When GeSiF8 (Amm2, orthorhombic) is calculated with r²SCAN+D4, the mass per unit volume is 2.81 g/cc.
We ran a study of an altermagnet's splitting in HSE06 (with r²SCAN+U's k-mesh correction) on brownmillerite Sr2Co2O5 (Pnma, orthorhombic) (remark: from a coarse k-mesh) and found that its average altermagnetic spin splitting (HSE06) is 0.015 eV.
When AlBO3 (Pbca) is calculated with HSE, the computed smallest direct band-gap energy Eg,dir is 8.45 eV.
We ran r²SCAN+U on RbKV2F6 (P63/mmc, hexagonal) and found that its E_form is -3.03 eV atom⁻¹.